Formula, Case, Method, Remark, "Infrared intensity gained (per cell, as that of one line of the same height) [km/mol]"
amorphous SiO₂ with a surface OH density of 4.1 nm⁻², "gain peak (mostly the rock of CH3 bonded to C) in the infrared difference spectrum (after less before, reacting groups only, field normal to the surface, 20 cm-1 line width) of the step O-H* + SiMe3(NEt2) → O-SiMe2(NEt2)* + CH4, lateral cell size 1.5 nm²", r²SCAN+rVV10, "not checked against measurements; one small patch, and a learned potential made the glass; the product may have lower forms", 13
"Ru(0001), with a quarter layer of O in hcp hollows (2×2)", "gain peak (mostly the symmetric C-H stretch of CH3 bonded to Al) in the infrared difference spectrum (after less before, reacting groups only, field normal to the surface, 20 cm-1 line width) of the step AlMe3 → AlMe2* + Me*, 1.0 nm² cell", r²SCAN+rVV10, not checked against measurements; the product may have lower forms, 6.9
clean 2×1-reconstructed Ge(001) surface, "gain peak (mostly the Ge-H stretch of GeH bonded to three Ge) in the infrared difference spectrum (after less before, reacting groups only, field normal to the surface, 20 cm-1 line width) of the step SiH2Cl2(g) → SiHCl2* + H* (at the two atoms of one dimer (bare Ge and bare Ge)), lateral cell size 2.6 nm²", r²SCAN+rVV10, not checked against measurements; the product may have lower forms, 18
"β-Si₃N₄(0001) (NH₂: 6.0 nm⁻², NH: 6.0 nm⁻²)", "gain peak (mostly the bend of NH bonded to two Si; the lower in wavenumber of 2 such) in the infrared difference spectrum (after less before, reacting groups only, field normal to the surface, 20 cm-1 line width) of the step Ru(chd)(CO)3 → Ru(chd)(CO)2* + CO (chd = 1,3-cyclohexadiene), lateral cell size 1.5 nm²", r²SCAN+rVV10, not checked against measurements; the product may have lower forms, 14
clean Mo(110), "gain peak (mostly the rock of CH3 bonded to C; the lower in wavenumber of 2 such) in the infrared difference spectrum (after less before, reacting groups only, field normal to the surface, 20 cm-1 line width) of the step AlMe2(OiPr) → AlMe(OiPr)* + Me*, lateral cell size 1.1 nm²", r²SCAN+rVV10, not checked against measurements; the product may have lower forms, 1.6
bare GaN(101̄0), "gain peak (mostly the antisymmetric C-H stretch of CH3 bonded to Si) in the infrared difference spectrum (after less before, reacting groups only, field normal to the surface, 20 cm-1 line width) of the step SiMe3(NMe2) → SiMe3* + NMe2*, lateral cell size 1.0 nm²", r²SCAN+rVV10, not checked against measurements; the product may have lower forms, 1.7